Calculated properties

crystal & theory & remark & result \\
\hline
single Hf adatom at a densely packed step edge of Cu(100) & r2SCAN+rVV10 & the adatom is metastable, as it's lower once it enters or rearranges the surface & distance to the nearest Cu atom (at the step's foot) 2.54 Å; Bader charge (at the step's foot) 1.25 e; magnitude of its Hirshfeld spin moment (at the step's foot) 0.00 μB \\
single adatom of W on Ta(110) with one quarter of its top-layer sites taken by Cu & r2SCAN+rVV10 & the added element's arrangement is assumed & distance to the nearest Cu atom (at its lowest site) 2.46 Å; height above the clean surface's outermost atom (at its lowest site) 1.33 Å; Bader charge (at its lowest site) -0.53 e; magnitude of its Hirshfeld spin moment (at its lowest site) 0.00 μB \\